Computed values

ZnTlScO4 [R3m] / SevenNet-l3i5+D3(BJ) (machine-learned potential) / K0 135 GPa
BiSb3Se4Te2 [R3m] / rSCAN / computed smallest valence-to-conduction band gap at the same k-point 0.368 eV
Cu4In3GaO8 [P-3m1] / PW91 (remark: doubtful: it includes the strain energy of another functional's geometry) / E_f -1.16 eV atom⁻¹
SiCO4 [Cmmm], at 4 GPa / MACE-MPA-0+D3(BJ) (machine-learned potential) (remark: doubtful: it relaxed to a cell whose proportions differ from the given one's by over 8%) / volume 8.0 Å³/atom